With DFT-PBEsol, we obtain for a (010)-oriented surface of Sc8As4S3 [C2/m, No. 12] a γ_surf of 0.73 J/m2.
Calculations on the (0001) surface of La3Pt2 [R-3] with DFT-r2SCAN yield a γ_surf of 0.84 J/m2.
With r2SCAN+rVV10, we obtain for a (101)-oriented surface of ScRhGe [Pnma, No. 62] a γ_surf of 1.72 J/m2.
With DFT-r2SCAN, we obtain for a (211)-oriented surface of Al2AsSe [P4/mmm, No. 123] a γ_surf of 0.33 J/m2.
With RPBE, we obtain for a (100)-oriented surface of Fe3Co4Al [P4/mmm, No. 123] a γ_surf of 2.10 J/m2.
Calculations on a (10-10)-oriented surface of WRu7 [P-6m2, No. 187] with DFT-r2SCAN yield a γ_surf of 2.99 J/m2.
With DFT-r2SCAN, we obtain for a (110)-oriented surface of spinel CdAl2S4 (remark: may be polar) a γ_surf of 0.66 J/m2.
Calculations on the (101) surface of CuRhSnS4 [P4122] with DFT-r2SCAN (remark: may be polar) yield a γ_surf of 0.77 J/m2.
With DFT-r2SCAN, we obtain for a (0001)-oriented surface of alpha-quartz GeO2 [P3_121, No. 152] a γ_surf of 0.84 J/m2.
With r2SCAN+rVV10, we obtain for a (001)-oriented surface of Cs3HTe2 [P2_1/c, No. 14] a γ_surf of 0.24 J/m2.
With DFT-r2SCAN, we obtain for the (10-14) surface of W7Mo [R-3m] a γ_surf of 3.65 J/m2.
Calculations on a (111)-oriented surface of B-Ta2O5 with DFT-r2SCAN yield a γ_surf of 1.01 J/m2.
With DFT-r2SCAN, we obtain for a (01-1)-oriented surface of Mg2Zr5O12 [P-1, No. 2] a γ_surf of 1.06 J/m2.
With r2SCAN+U, we obtain for a (210)-oriented surface of NiAs2O4 [P4_2/mbc, No. 135] a γ_surf of 0.51 J/m2.
Calculations on a (111)-oriented surface of Mn2CoB2 [P4/mbm, No. 127] with DFT-r2SCAN yield a γ_surf of 2.99 J/m2.
Calculations on the (0001) surface of Pd3Ag4 [R-3m] with DFT-r2SCAN yield a γ_surf of 0.97 J/m2.